Simulation summary

[r²SCAN+SOC] tetragonal ordered Hf1.5Zr0.5Rh in P4/mmm, neutral vacant Hf site (VHf) (13-fold site), 24-atom supercell, referenced to the pure elements (remark: doubtful: it includes the strain energy of another functional's geometry): formation energy = 2.6 eV
[r2SCAN meta-GGA] tetragonal MgTaPd6 in P4/mmm: density of states within about 0.4 eV of the Fermi level = 0.488 states/eV per atom